{"compound": "MnPd7", "space_group": "Fm-3m", "system": "(111) surface", "method": "r²SCAN", "surface energy σ [J/m^2]": 1.5}